According to r2SCAN on r2SCAN+rVV10 geometries, a free-standing (001) film of 6 cation layers cut from monoclinic (P21/c) ZrO2 (2×1 cell, bare, doped with 2 Sm for Zr and 1 O vacancy per 54 Å² cell, dopants in the middle layers) (remark: not checked against measurements; the doped film is only metastable; includes a rearrangement of a face) has a solution energy of Sm taking up bixbyite Sm2O3 and giving off monoclinic ZrO2 of 0.352 eV per Sm and an absolute difference in vacuum-level step between the doped and undoped films of 0.58 eV. At the TASK on r2SCAN+rVV10 geometries level, a shorted capacitor of wurtzite Al0.67Sc0.33N (0001) between Mo(110) electrodes (8 cation planes thick, ordered alloy with zigzag chains of the rarer cation, bcc Mo strained to fit the film, abrupt single-domain model, with 1/3 N added for each outermost cation at its top interface, polarized away from the top interface) (remark: the same calculation in HSE06 missed its lab check; an electrode reconstructed) shows an electron Schottky barrier height with polarization pointing away from the interface of 1.54 eV, a φ_Bn at the interface where P points from the film into the electrode of 1.78 eV, a hole barrier Φ_h at the interface with negative bound polarization charge of 2.43 eV and a hole Schottky barrier height with polarization pointing toward the interface of 2.18 eV. According to DD-RSH-CAM, substitutional arsenic on the zinc site in MgZnSe2 [P-4m2] (alloy with ordered site occupancies) has a (+2/+1) charge transition level above the VBM of 0.78 eV, a (+2/+1) charge transition level below the CBM of 2.97 eV, a (+1/0) charge transition level above the VBM of 2.30 eV, a (+1/0) charge transition level below the CBM of 1.45 eV, a (0/-1) charge transition level above the VBM of 2.80 eV and a (0/-1) charge transition level below the CBM of 0.95 eV. According to binary-encounter-Bethe (BEB) theory on Hartree-Fock orbitals with an ωB97M-V threshold, gaseous TaFCl (name: chlorofluorotantalum) (remark: not checked against measurements; a ground state's spin is unsure) has a ⟨σ_ion v⟩ for Maxwellian electrons at kT_e = 2 eV of 4.9e-16 m³/s. At the collision theory for hard spheres 5 Å across level, the gas-phase ligand-exchange reaction Ta(CH3)2Cl3 + Al(CH3)3 → Ta(CH3)3Cl2 + Al(CH3)2Cl (remark: not checked against measurements; no saddle was found, and the real rate may be far lower) shows a base-10 logarithm of an upper limit to the limiting high-pressure rate constant k_∞ in cm³ molecule⁻¹ s⁻¹ at 100 °C of -9.5, a base-10 logarithm of an upper limit to the limiting high-pressure rate constant k_∞ in cm³ molecule⁻¹ s⁻¹ at 200 °C of -9.5, a base-10 logarithm of an upper limit to the limiting high-pressure rate constant k_∞ in cm³ molecule⁻¹ s⁻¹ at 300 °C of -9.5 and a base-10 logarithm of an upper limit to the limiting high-pressure rate constant k_∞ in cm³ molecule⁻¹ s⁻¹ at 400 °C of -9.4. At the r2SCAN+rVV10 on r2SCAN geometries level, the recoil ejection of AlH from the surface of initially clean Al(111) with 1.2 H atoms added per nm² (kick along the outward normal to the group AlH as a whole, which has 9 Al-Al and 2 H-Al bonds to the surface and whose Al lies 0.86 Å below the highest atom, 0.83 nm² cell at 0 K) (remark: the same calculation in r2SCAN missed its lab check on differences between elements' cohesive energies) shows an E_removal (neutral AlH to infinite separation, unrelaxed) of 3.73 eV. According to r2SCAN meta-GGA, an O atom (bonded to 4 In; 2.63 Å from the defect) at an O vacancy holding one H (charge -1; as H on metal; the missing O was bonded to 2 In and 2 Zn; nearest metals Zn at 1.9 Å, In at 2.1 Å, In at 2.3 Å, Zn at 2.7 Å and Zn at 3.2 Å) in amorphous indium zinc oxide with an atomic In:Zn ratio of 1:2 (remark: not checked against measurements; a learned potential made the glass; it may ionize in a larger cell; metals trap two of the electrons, and in HSE06 such forms are almost never as stable as charge +1; without the cell's charged background, about 0.2 eV higher per unit of positive charge; with the core hole its sign may differ) has an initial-state O 1s binding energy relative to the average for oxygen in the defect-free film of -0.20 eV and an initial-state O 1s core-level binding energy shift relative to the same atom in the defect-free structure of -0.11 eV. At the HSE06 hybrid DFT level, C_i near the interface of nitrided SiO2 with polar-face 4H-SiC (2.2 Å into the amorphous SiO2 from interface 2, the C face, (000-1), of 4H-SiC against nitrided SiO2, bonded to 1 O + 1 Si at charge +2, bonded to 1 O + 2 Si at charge -2) (remark: one site in one model; one charge is only metastable; includes a wider rearrangement of the stack; its rebonding leaves an atom further out short of a bond; the defect moves or rebonds away from this site; not converged with the cell's size; this method missed its lab check) shows a (0/-2) charge transition level above the VBM of amorphous SiO2 of 5.55 eV, an E_CBM(a-SiO2) − ε(0/-2) of 1.92 eV, a (-1/-2) charge transition level above the VBM of 4H-SiC of 3.17 eV, a -1/-2 ionization level below the CBM of 4H-SiC of -0.04 eV, a (-1/-2) charge transition level above the VBM of amorphous SiO2 of 5.46 eV and an E_CBM(a-SiO2) − ε(-1/-2) of 2.01 eV. At the r2SCAN meta-GGA level, vacancy-mediated silicon diffusion in IrAl [Pm-3m] (Ir-site substitutional–vacancy pair, vacancy also on the Ir site) shows a net Bader charge of the Si atom in the transition state of 1.80 e, a magnetic moment of Si at the transition state of 0 μB, a relaxation volume ΔV_rel at the transition state of 6.2 Å^3, a shortest Si-Ir interatomic distance at the saddle point of 2.13 Å and a shortest Si-Al interatomic distance at the saddle point of 2.55 Å. At the ωB97M-V/SMD//B3LYP-D4 level, aqueous-phase scission of the germanium–silicon bond in GeH2F-SiH3 (a molecular model for SiGe) by the HF2⁻ ion (3 additional explicit H₂O, etchant at 1 mol L⁻¹, associative reaction path) (remark: this method missed its lab check) shows a ΔE_elec of the reactant complex vs. separated reactants of -37.3 kJ/mol, an electronic energy ΔE of the first intermediate (an adduct) with the separated reactants as zero of -38.5 kJ/mol, an electronic energy of the post-cleavage intermediate Int2 (new ligand on the central atom) relative to the separated-reactant asymptote of 99.0 kJ/mol, an electronic energy of the third transition state relative to the separated reactants (Ge-F forms and 2 H transfers) of 98.9 kJ/mol and a ΔE_elec of the product complex vs. separated reactants of -72.6 kJ/mol. At the HSE06 hybrid DFT level, an oxygen substitutional in cubic diamond (carbon) (μ_tot(q = -1) = 1 μB, μ_tot(q = -2) = 0 μB) (remark: such energies were too low in their lab check) shows a vertical photoionisation energy for electron release from charge state -2 of 0.22 eV and a vertical emission energy for radiative capture of a hole by the defect in charge state -2 of 5.08 eV. According to DFT (PBEsol), the band of the wag of CH2 bonded to C and N (3 modes per cell) at the reacting site after the step Si-H* + Hf(NEtMe)4 → Si-Hf(NEtMe)3* + HNEtMe on H:Si0.5Ge0.5(100)-2×1 with both atoms of every dimer singly H-terminated (cell area 1.2 nm²) (remark: one random arrangement of the alloy; the product may have lower forms) has an intensity-weighted ⟨ν̃_harm⟩ of 1308 1/cm.